* MgLaSn (P6$_3$/mmc, no. 194), In$_{Mg}$ defect, substitution level 1/12: optB88-vdW (remark: doubtful: it includes the strain energy of another functional's geometry) substitutional energy 0.1 eV
* L12 NbRh$_3$(111), t$_{film}$ = 11.1 Å: r2SCAN meta-GGA electron work function 4.9 eV
* V$_5$Al$_3$ (C2/m, no. 12), Nb$_{V}$ defect (next to 4 Al and 8 V), substitution level 1/20: DFT (PBEsol) DOS within ~0.4 eV of E$_F$ 0.889 states/eV per atom
* Ta3GaC2 (P63/mmc): r2SCAN meta-GGA lattice parameter a 3.094 Å, c-axis lattice parameter 18.98 Å
* Ga8N3P3Sb2 (P1), O substituting for N (site 3 of 3), 1 in 6: DFT (PBEsol) DOS within ~0.4 eV of E$_F$ 0.146 states/eV per atom
* Ni(10-11) (R-3m, no. 166), t$_{film}$ = 10.5 Å: HSE06 hybrid DFT (remark: doubtful: it includes the strain energy of another functional's geometry) surface energy 1.7 J m-2 [measured: Ni (Fm-3m): mean surface energy = 1.82 J/m²]
* Cs$_2$VF$_6$ (Fm-3m, no. 225), Fe$_{V}$ defect, substitution level 1/4: r2SCAN meta-GGA total magnetic moment per cell 7 μ_B, largest atomic spin magnetic moment 4.152 μ_B
* KTlI$_2$(11-20) (R-3m, no. 166), t$_{film}$ = 9.8 Å: HSEsol calculated band gap 3.8 eV